DFT results

r2SCAN run on In3Ga2As2Sb3 (C2) finished: calculated energy gap between occupied and unoccupied states = 0.000 eV